Simulation summary

crystal & case & theory & remark & result \\
\hline
bilayer of GaSe-type Ga2SSe (Se-Ga-Ga-S from the bottom) on HfS2 sliding from AbC AccA to AbC BaaB stacking & sites labeled bottom to top, uppercase for anions and lowercase for cations, strained to the same lattice parameter & r2SCAN+rVV10 & not checked against measurements & unit cell length a 3.646 Å; biaxial strain ε applied to the HfS$_2$ layer 0.52 %; biaxial strain of the GaSe-type Ga2SSe (Se-Ga-Ga-S from the bottom) layer -0.50 %; magnitude of the electrostatic potential step across a lone GaSe-type Ga2SSe layer on this lattice 0.215 V; shift in the vacuum electrostatic potential step, Δ(V$_{above}$ − V$_{below}$) -54.7 mV; switchable 2D polarisation (half the magnitude of the change in vertical dipole per unit area) 0.242 pC/m \\
3-layer stack of α-In2Se3-type In2S3 (fourfold side up) in AcBbA BaCcB CbAaC stacking & anion positions in capital letters, lowest atomic plane first & r2SCAN+rVV10 & - & a (constrained to the monolayer lattice constant a$_{ML}$) 3.868 Å \\